Simulation summary

hydroxylated monoclinic ZrO2(001), with 7.5 bridging OH per nm², N atom (in C12H29N3Ta; bonded to C and Ta) of the adsorbed product of the step O-H* + Ta(NtBu)(NEt2)3 → O-Ta(NtBu)(NEt2)2* + HNEt2, coverage 0.93 per nm² by HSE06 ΔSCF on r2SCAN+rVV10 geometries (remark: its lab check passed, but had no case like this; the product may have lower forms) => N 1s BE (vs. E$_{vac}$ of the adsorbate-free surface, one-point calibration to experiment) 401.35 eV
OH-terminated m-HfO$_{2}$($\bar{1}$11) (terminal OH: 2.3 nm⁻², bridging OH: 2.3 nm⁻²), N atom (in C10H24N3W; bonded to C and W, and to Hf of the surface) of the adsorbed product of the step O-H* + W(NtBu)2(NMe2)2 → O-W(NtBu)2(NMe2)* + HNMe2, coverage 0.76 per nm² by PBEsol ΔSCF on r2SCAN+rVV10 geometries (remark: its lab check passed, but had no case like this; the product may have lower forms) => N 1s BE (vs. E$_{vac}$ of the adsorbate-free surface, one-point calibration to experiment) 402.06 eV